Computed values

PdSn6Bi2 in P31m by HSE06 → density of states within about 0.4 eV of the Fermi level 0.390 states/eV per atom
NbCr4Ga in F-43m by optB88-vdW → density of states within about 0.4 eV of the Fermi level 0.651 states/eV per atom
Au4Zn3In in P4/mmm, neutral vacancy on the zinc sublattice (VZn) (site 2 of 3), 32-atom cell by r2SCAN → density of states within about 0.4 eV of the Fermi level 0.265 states/eV per atom
ZrNbSi2As2 in P4mm, neutral Nb vacancy, 24-atom cell by r2SCAN → density of states within about 0.4 eV of the Fermi level 0.312 states/eV per atom